DFT results

compound; case; functional; remark; removal energy (at the easiest site found, with any ligands taken from the surface) [eV]
initially bare Ge(100), with buckled dimers (p(2×2)), after adsorbing 9.4 O per nm²; removal of one surface atom as GeO(g), 1.28 nm² cell; r2SCAN+rVV10; "not checked against measurements; a rebuilt layer, which a real surface needn't reach; an upper bound"; 3.40
initially clean NiSi(010) (Pnma setting, b the shortest axis) after adsorption of 7.1 Cl/nm²; removal of one surface atom as Ni(g), 1.13 nm² cell; r2SCAN+rVV10; "not checked against measurements; a rebuilt layer, which a real surface needn't reach; an upper bound; the starting surface has a lower form"; 5.73
hydroxylated MgO(111), with 13.1 bridging OH per nm², after adsorbing 2.2 HF per nm²; removal of one surface atom as H2O(g), 0.92 nm² cell; HSE06//r2SCAN+rVV10; "not checked against measurements; a rebuilt layer, which a real surface needn't reach; an upper bound"; 0.46
F-covered Mo(110) at a coverage of 28.6 F atoms/nm², starting from the clean surface; removal of one surface atom as MoF6(g), 0.84 nm² cell; r2SCAN+rVV10; "not checked against measurements; a rebuilt layer, which a real surface needn't reach; an upper bound"; 2.70
monolayer H-terminated Si(111) (one H per top Si atom) after adsorbing 1.7 HF molecules per nm²; removal of one surface atom as SiHF2(g), 1.15 nm² cell; r2SCAN+rVV10; "not checked against measurements; a rebuilt layer, which a real surface needn't reach; an upper bound"; 3.09
bare TiN(100) following oxygen adsorption, 16.8 × 10¹⁴ cm⁻² O added; removal of one surface atom as TiO2(g), 0.71 nm² cell; RPBE//r2SCAN+rVV10; "not checked against measurements; a rebuilt layer, which a real surface needn't reach; an upper bound; the slab may be too thin"; 4.72
initially bare Si0.5Ge0.5(100), with buckled dimers (p(2×2)), after adsorbing 4.9 HCl per nm²; removal of one surface atom as SiCl3(g), 1.23 nm² cell; r2SCAN+rVV10; "not checked against measurements; a rebuilt layer, which a real surface needn't reach; an upper bound; one random arrangement of the alloy"; 2.94
1L-MoS₂ after adsorption of 1.4 H/nm²; removal of one surface atom as H2S(g), 1.40 nm² cell; RPBE//r2SCAN+rVV10; "not checked against measurements; an upper bound"; -1.12